LiCuAl2Te4 [I-4]
functional: HSE06
computed least direct gap: 2.62 eV

orthorhombic Sc$_2$AlN$_3$ [Pmn2$_1$]
functional: r2SCAN
net magnetic moment: 0.0 μB/atom

MgBe3O4 [Pca21]
functional: HSE06
net magnetic moment: 0.0 μB/atom

tetragonal Ni$_2$ZrS$_4$ [P4$_1$22]
functional: r²SCAN+rVV10
density: 4.46 g/cm³
energy above competing phases: 89 meV/atom
cohesive energy: 4.98 eV/atom
states at Fermi level: 0.25 per eV per atom